Computed values

compound; symmetry; method; remark; formation energy from the elements [eV per atom]; measured
TiIrPtCo; Pmmm; optB88-vdW; -; -0.7; -
Hf3C2; R-3m; HSE06; doubtful: it includes the strain energy of another functional's geometry; -0.9; -
W2Sn2Te5Se3; Pm; BEEF-vdW; doubtful: it includes the strain energy of another functional's geometry; -0.1; -
Sc4Au3; R-3m; r²SCAN; -; -0.7; -
AgAlCl3Br; P1; SevenNet-0+D3(BJ) (machine-learned potential); -; -1.3; -
La2W2O9; P-1; PBEsol; -; -2.9; formation enthalpy -3707 kJ/mol, or -2.955 eV/atom
Li2BaCaP2; P-3m1; r2SCAN+SOC; -; -1.2; -
LaO2; C2/m; HSE06; doubtful: it includes the strain energy of another functional's geometry; -3.1; -
NiPd2In3; P-3m1; r2SCAN+rVV10; -; -0.4; -
TaVCrRu; P4mm; PBEsol; -; -0.2; -
HfZrPtTe4S2; Cm; HSE06; doubtful: it includes the strain energy of another functional's geometry; -0.8; -
YTiMoIr2; I-4m2; PET-OMat-S (machine-learned potential); -; -0.6; -